Task: estimate the HSE06 (relaxed in HSE06) + transition-state theory with r²SCAN prefactors result for hydrogen substituting for oxygen (H_O) in a-InGaZnO4 at a low density of 4.75 g/cm³ (averaged over sites) (remark: a learned potential made the glass; not checked against measurements).
Answer: log10(k/s⁻¹) of the lowest-barrier metal-to-metal H hop at 250 °C, q = +1 -0.8

Q: What does r²SCAN + transition-state theory give for H interstitial in amorphous In-Sn-Zn-O (In:Sn:Zn = 3:1:2) (averaged over sites) (remark: a learned potential made the glass; not checked against measurements)?
A: The base-10 logarithm of the transition-state-theory rate (per second) of the lowest-barrier proton migration step to another O, q = +1, 100 °C is 6.0, the base-10 logarithm of the transition-state-theory rate (per second) of the lowest-barrier proton migration step to another O, q = +1, 250 °C is 7.9 and the base-10 logarithm of the transition-state-theory rate (per second) of the lowest-barrier proton migration step to another O, q = +1, 400 °C is 9.1.

Task: estimate the HISS + transition-state theory with r²SCAN prefactors result for F on O's site in amorphous In-Ga-Zn oxide (In:Ga:Zn = 1:3:2) (mean over sites) (remark: a learned potential made the glass; not checked against measurements; a lower hop is often missed; one hop doesn't show how mobile it is).
Answer: log10 of the lowest-barrier hop rate per second, charge +1, F moving to another site, at 100 °C -10.6, log10 of the lowest-barrier hop rate per second, charge +1, F moving to another site, at 250 °C -3.9 and log10 of the lowest-barrier hop rate per second, charge +1, F moving to another site, at 400 °C -0.2

Q: What does HISS + transition-state theory with r²SCAN prefactors give for the Cl_O defect in a-In-Ga-Zn-O with a cation ratio of In:Ga:Zn = 2:1:1 (averaged over sites) (remark: a learned potential made the glass; not checked against measurements; a lower hop is often missed; one hop doesn't show how mobile it is)?
A: The log10 of the lowest-barrier hop rate per second, charge +1, Cl moving to another site, at 100 °C is -11.6, the log10 of the lowest-barrier hop rate per second, charge +1, Cl moving to another site, at 250 °C is -4.6 and the log10 of the lowest-barrier hop rate per second, charge +1, Cl moving to another site, at 400 °C is -0.7.

Task: estimate the HISS + transition-state theory with r²SCAN prefactors result for O interstitial in amorphous In-Ga-Zn-O (In:Ga:Zn = 3:2:1) (averaged over sites) (remark: a learned potential made the glass; not checked against measurements; it may sooner change its charge at some sites; a lower hop is often missed).
Answer: log10 Γ for the lowest-barrier hop of the extra oxide ion, Γ in s⁻¹, q = -2, 100 °C 1.5, log10 Γ for the lowest-barrier hop of the extra oxide ion, Γ in s⁻¹, q = -2, 250 °C 4.7 and log10 Γ for the lowest-barrier hop of the extra oxide ion, Γ in s⁻¹, q = -2, 400 °C 6.5

Task: estimate the DD-PBE0 + transition-state theory with r²SCAN prefactors result for amorphous indium zinc oxide (1:5 In:Zn) with one O replaced by F (averaged over sites) (remark: a learned potential made the glass; not checked against measurements; a lower hop is often missed; one hop doesn't show how mobile it is).
Answer: log10 of the lowest-barrier hop rate per second, charge +1, F moving to another site, at 100 °C -9.1, log10 of the lowest-barrier hop rate per second, charge +1, F moving to another site, at 250 °C -2.8 and log10 of the lowest-barrier hop rate per second, charge +1, F moving to another site, at 400 °C 0.7

Q: What does HISS + transition-state theory with r²SCAN prefactors give for one H substituting for O in amorphous In-Sn-Zn oxide (In:Sn:Zn = 4:1:1) (averaged over sites) (remark: a learned potential made the glass; not checked against measurements; in r2SCAN it would probably ionise first at some sites)?
A: The log10(k/s⁻¹) of the lowest-barrier metal-to-metal H hop at 100 °C, q = +1 is -8.4, the log10(k/s⁻¹) of the lowest-barrier metal-to-metal H hop at 250 °C, q = +1 is -2.2 and the log10(k/s⁻¹) of the lowest-barrier metal-to-metal H hop at 400 °C, q = +1 is 1.2.

Task: estimate the HSE06 + transition-state theory with r²SCAN prefactors result for oxygen vacancy in amorphous mixed In–Zn oxide, metal ratio In:Zn = 1:2 (averaged over sites) (remark: a learned potential made the glass; not checked against measurements).
Answer: order of magnitude (log10) of the per-second rate of the vacancy's lowest-barrier move at 100 °C, charge state +2 6.0, order of magnitude (log10) of the per-second rate of the vacancy's lowest-barrier move at 250 °C, charge state +2 8.0 and order of magnitude (log10) of the per-second rate of the vacancy's lowest-barrier move at 400 °C, charge state +2 9.2

Task: estimate the HISS + transition-state theory with r²SCAN prefactors result for interstitial O in amorphous In-Ga-Zn oxide (In:Ga:Zn = 1:2:1) (mean over sites) (remark: a learned potential made the glass; not checked against measurements; it may sooner change its charge at most sites; a lower hop is often missed).
Answer: log10 of the O-O bond-switching rate per second to another O pair over the lowest barrier, charge 0, T = 100 °C -12.6, log10 of the O-O bond-switching rate per second to another O pair over the lowest barrier, charge 0, T = 250 °C -5.2 and log10 of the O-O bond-switching rate per second to another O pair over the lowest barrier, charge 0, T = 400 °C -1.2

Task: estimate the HSE06 (relaxed in HSE06) + transition-state theory with r²SCAN prefactors result for interstitial H in amorphous In-Hf-Zn oxide (In:Hf:Zn = 3:1:2) (mean over sites) (remark: a learned potential made the glass; not checked against measurements; in r2SCAN it would probably ionise first at some sites).
Answer: lg(k/s⁻¹) at 100 °C of the lowest-barrier reaction turning metal-bound H into hydroxyl, q = -1 -0.3, lg(k/s⁻¹) at 250 °C of the lowest-barrier reaction turning metal-bound H into hydroxyl, q = -1 3.5 and lg(k/s⁻¹) at 400 °C of the lowest-barrier reaction turning metal-bound H into hydroxyl, q = -1 5.7

Q: What does DD-PBE0 + transition-state theory with r²SCAN prefactors give for F interstitial in amorphous In-Ga-Zn-O (In:Ga:Zn = 5:1:6) (averaged over sites) (remark: a learned potential made the glass; not checked against measurements; a lower hop is often missed; one hop doesn't show how mobile it is)?
A: The log10 of the lowest-barrier hop rate per second, charge -1, F moving to another site, at 100 °C is 0.6, the log10 of the lowest-barrier hop rate per second, charge -1, F moving to another site, at 250 °C is 4.1 and the log10 of the lowest-barrier hop rate per second, charge -1, F moving to another site, at 400 °C is 6.1.

Task: estimate the r²SCAN + transition-state theory result for a molecule of N2 occupying an interstice in an amorphous oxide of In and Zn in the atomic ratio 1:1 (average over sites adjacent to voids) (remark: a learned potential made the glass; not checked against measurements; a lower hop is often missed; one hop doesn't show how mobile it is).
Answer: lg of the lowest-barrier N2 hop rate in s⁻¹ at 100 °C and charge 0 -9.0, lg of the lowest-barrier N2 hop rate in s⁻¹ at 250 °C and charge 0 -2.6 and lg of the lowest-barrier N2 hop rate in s⁻¹ at 400 °C and charge 0 0.8